Simulation summary

- monoclinic Zn2Ga2Sn2BiSb5 [C2, #5]: HSE06 energy of mixing ΔE_mix (reference states: ZnGaSnSb3 and ZnGaSnBi3, both in space group Imm2) 0.682 meV per atom